Simulation summary

1. fluorine substituting for oxygen in amorphous indium gallium zinc oxide (In:Ga:Zn = 10:1:1), O site, original bond lengths 2.03 Å (Zn) and 2.13, 2.16, 2.37 Å (In): HSE06 (relaxed in HSE06) (remark: a learned potential made the glass; not checked against measurements; one site in one model; includes a lasting rearrangement of the glass) Fermi level, counted upwards from the conduction band minimum, at which the ion takes two electrons and parts into a neutral O vacancy and a distant ion (charge +1) 0.61 eV
2. bare Ge(111), with adatoms and rest atoms (2×2), etch step F2(g) → 2 F (each on 1 Ge) (F2 breaking its F-F bond), A_cell = 1.66 nm²: r2SCAN+rVV10 change Δp in the outward component of the cell's electric dipole moment from the starting surface to the final state with products adsorbed -0.45 e Å
3. amorphous 2:3:1 indium-gallium-zinc oxide, In atom (bonded to 6 O; to 5 O without the defect; 2.64 Å from the defect) at interstitial H (charge +1; as a hydroxyl; nearest metals Zn at 2.5 Å, Ga at 2.6 Å, In at 2.6 Å, In at 2.7 Å and In at 2.7 Å): r²SCAN (remark: not checked against measurements; a learned potential made the glass; without the cell's charged background, about 0.2 eV higher per unit of positive charge; with the core hole its sign may differ) initial-state In 1s binding energy relative to the average for indium in the defect-free film -0.01 eV, In 1s binding energy shift without final-state effects, relative to the same atom in the absence of the defect 0.28 eV
4. a-InGaO (In:Ga = 2:1), O atom (bonded to 3 In; to 3 In and 1 Ga without the defect; 3.33 Å from the defect) at an O vacancy holding one H (charge -1; as H on metal; the missing O was bonded to 2 In and 1 Ga; nearest metals In at 1.9 Å, In at 2.0 Å, Ga at 2.8 Å, In at 3.4 Å and In at 3.4 Å): r²SCAN (remark: such values missed their lab check; a learned potential made the glass; it may ionize in a larger cell; metals trap two of the electrons, and in HSE06 such forms are almost never as stable as charge +1; includes a lasting rearrangement of the glass) ¹⁷O quadrupole coupling C_Q (eQV_zz/h) 4.96 MHz, EFG asymmetry parameter η 0.81
5. monoclinic ZrO₂, As(O) defect, O site surrounded by 3 Zr atoms averaging 2.09 Å away, m_tot(q = +1) = 0 μB, m_tot(q = 0) = 1 μB, q = +1 not in its ground-state configuration: r²SCAN (remark: it has rearranged away from the named sites; one charge is never the lowest (negative U)) mass-weighted displacement ΔQ between charge states +1 and 0 4.95 amu^½ Å, maximum atomic displacement between charge states +1 and 0 0.49 Å
6. a-InGaZnO₄ cooled at a rate of 3 × 10¹² K/s, O atom (bonded to 1 In, 1 Ga and 1 Zn; 2.36 Å from the defect) at interstitial H (charge -1; as H on metal; nearest metals Zn at 1.6 Å, Ga at 1.7 Å, Zn at 3.0 Å, Ga at 3.2 Å and In at 3.3 Å): HSE06 on r2SCAN geometries (remark: such values missed their lab check; a learned potential made the glass; usually not the lowest form at this charge) ¹⁷O quadrupole coupling C_Q (eQV_zz/h) 3.93 MHz
7. the gas-phase protolysis SiH2Cl2 + CH3C(O)OH → SiH2ClOC(CH3)(O) + HCl: ωB97X-D3(BJ) reacting Si-Cl bond length in reactant 1 2.04 Å, Si–Cl Mayer bond order in the first reactant (reacting bond) 1.18, Hirshfeld charge q_Si in reactant 1 0.35 e, length of the reacting H–O bond in the second reactant 0.97 Å, Mayer bond index for the H-O bond that reacts in the second reactant 0.95
8. aqueous silicon–hydrogen bond oxidation in the Si(SiH₃)₃–H cluster model of Si with H₂O₂ as the oxidizer, single-step oxidation in 1 M etchant, 6 extra water molecules treated explicitly: ωB97M-V/SMD//B3LYP-D4 (remark: this method missed its lab check) gas-phase electronic energy term in the Gibbs free energy barrier ΔG‡ at 25 °C 96.9 kJ/mol, continuum solvation correction ΔΔG_solv to the free-energy barrier at 25 °C 0.9 kJ/mol, zero-point correction to the Gibbs free energy barrier at 25 °C -3.9 kJ/mol, thermal enthalpy component of the free energy barrier at 25 °C 0.8 kJ/mol, contribution of the entropy of activation to ΔG‡ at 25 °C (−TΔS‡) 52.4 kJ/mol
9. OsAl [Pm3̄m], Cl at a vacancy of Os near Os on Al's site: RPBE (remark: not checked against measurements) formation energy relative to the Cl_Al substitution -0.55 eV
10. bare Co(0001), ordered monolayer of the carboxylic acid C19H38O2 (R-COOH → RCOO* + ½ H2, R = octadecyl), 3.81 molecules per nm², 1 per cell: rev-vdW-DF2 (remark: not checked against measurements; uncertain by about 0.2 μB) m_spin(coated FM slab) − m_spin(uncoated FM slab) -0.1 μB per molecule
11. the reaction Co(cyclo[CCHCHCHCH])(CO)2* → Co(CO)2* + cyclo[CCHCHCHCH]* on Co/Si-terminated CoSi2(110): r2SCAN+rVV10//rev-vdW-DF2 (remark: this method puts whole depositions too far uphill) reaction energy with each species adsorbed separately 0.22 eV
12. cleavage of the Ge–Si bond by HF in water for the Ge(SiH₃)(OH)₂-SiH₃ cluster model of SiGe, 1 extra explicit H2O, 1 M etchant, direct path, no adduct: PBE0-D3(BJ)/SMD//B3LYP-D4 (remark: this method missed its lab check; the change with temperature is unreliable; ωB97M-V's barriers for Ge and SiGe are far above those from measured etch rates) base-10 logarithm of the per-bond Eyring rate in s⁻¹ at 80 °C and an etchant concentration of 1 mol L⁻¹ -16.0
13. bare TiN(100) surface, Al atom (in C2H6Al; bonded to 2 C, and to N and Ti of the surface) of the adsorbed product of the step AlMe3 → AlMe2* + Me*, θ = 0.86 nm⁻²: RPBE ΔSCF on r2SCAN+rVV10 geometries (remark: its lab check passed, but had no case like this; the program warned about the relaxation's electronic state; its calibration, in a metal, may not carry over; the product may have lower forms) Al 2p3/2 core-level binding energy (CLBE, Fermi-level reference, aligned to one measured peak) 72.58 eV
14. polar orthorhombic (Pca21) Hf0.5Zr0.5O2 with Y on 12.5% of the cation sites and compensating vacancies on 3.12% of the O sites, (001) film at -2% biaxial strain, one quasi-random Hf14Zr14Y4O62 cell, uniform polarization reversal with oxygen crossing the cation planes, through Pbcm: GGA-PBEsol (remark: not checked against measurements) polarisation switching barrier 146.1 meV per formula unit, ΔE(reversed − initial), same dopant site occupancy 20.8 meV per formula unit, P_s = ΔP/2 along the c axis 75.9 μC cm⁻²
15. TaN [P6̄m2], Cr(Ta) defect: r²SCAN (remark: not checked against measurements) solution energy of Cr relative to bulk Cr and bulk Ta 2.08 eV
16. cyclo[CCCH2CHCCHCHCH] adsorbed on Rh(100): optB88-vdW//rev-vdW-DF2 (remark: the same calculation in rev-vdW-DF2 missed its lab check) formation energy ΔE_f with respect to gaseous CH₄ and H₂ 7.62 eV
17. amorphous 1:3:6 indium-gallium-zinc oxide, H atom (neighbours Ga at 1.56 Å (which has 3 O), Zn at 1.98 Å (4 O); nearest O at 2.17 and 2.59 Å) at an O vacancy holding one H (charge 0; as H on metal; the missing O was bonded to 1 In, 2 Ga and 1 Zn; nearest metals Zn at 1.7 Å, Ga at 1.9 Å, Ga at 2.3 Å, In at 2.7 Å and Ga at 3.2 Å): LAK on r2SCAN geometries (remark: a learned potential made the glass; it may ionize in a larger cell; this form is never the stable one in HSE06) atomic s spin population ρ_s in the PAW sphere 0.003 electrons
18. isolated Mo adatom on Al(111) whose top layer contains Ti at a fraction of 1/4: RPBE (remark: not checked against measurements; the added element's arrangement is assumed) activation energy for adatom hopping along the easiest direction 0.752 eV
19. CHC(ad) → C2(ad) + H(ad) on Al/Rh-terminated RhAl(110) precovered with 15.8 × 10¹⁴ Al atoms/cm², slab cell with a surface area of 1.01 nm²: harmonic transition-state theory on optB88-vdW//rev-vdW-DF2 (remark: the same calculation in rev-vdW-DF2 missed its lab check on clean surfaces' barriers; the surface itself rearranges; an adsorbed state may be short-lived) log10 k_f(200 °C) in s⁻¹ -2.7, log10 k_f(300 °C) in s⁻¹ 0.2, log10 k_f(400 °C) in s⁻¹ 2.1
20. P [Cmce], A17 type, a < c < b, [001] tensile loading with all other stress components relaxed: optB88-vdW (remark: not checked against measurements) ε_eng at peak tensile stress 30 %
21. rhombohedral Bi2Te3 [R-3m], B on Te's site, on the 6c site with 3 Bi + 2 Te neighbours at a mean 3.36 Å: r2SCAN+rVV10 net atomic charge of B from Bader analysis, defect charge state +5 0.05 e, net atomic charge of B from Bader analysis, defect charge state +4 0.03 e
22. reaction HI* → H* + I* on Ru(0001) precovered with 1.9 (EtCp) per nm², slab cell with a surface area of 1.59 nm²: rev-vdW-DF2 (remark: not checked against measurements) reaction energy with each species adsorbed separately -2.36 eV
23. β-Si₃N₄(0001) (NH₂: 6.0 nm⁻², NH: 6.0 nm⁻²), band of the antisymmetric N-H stretch of weakly hydrogen-bonded NH2 bonded to Hf and Si (one mode per cell) at the reacting site before the step N-HfCl3* + N2H4 → N-HfCl2(NHNH2)* + HCl (earlier: HfCl4 binds at N-H and loses Cl as HCl), 1.5 nm² per periodic cell: r2SCAN+rVV10 (remark: such values missed their lab check in r2SCAN+rVV10) harm. freq. 3559 cm⁻¹, harmonic frequency ω of the deuterated analog (D for H) 2623 cm⁻¹
24. α-GaN, Mn(Ga) defect, orientation-averaged, defect charge +2, spin moment 2 μ_B, neglecting scattering by free electrons and holes: r2SCAN + T-matrix and Boltzmann transport (remark: this method missed its lab check on dopants that give free carriers; the defect's scattering is probably a little low; leaves out scattering by the defect's spin or reorientation; the change in the bonds probably reaches beyond the atoms calculated) lattice thermal conductivity κ_L (300 K, 1e17 defects/cm³) 240 W/(m·K), κ_L at 300 K with 1 × 10¹⁸ defects/cm³ 238 W/(m·K), lattice thermal conductivity at 300 K for a defect concentration of 1 × 10¹⁹ cm⁻³ 220 W/(m·K), k_ph (300 K, defect conc. 1e20 cm⁻³) 157 W/(m·K), κ_L at 300 K with 1 × 10²¹ defects/cm³ 82.0 W/(m·K)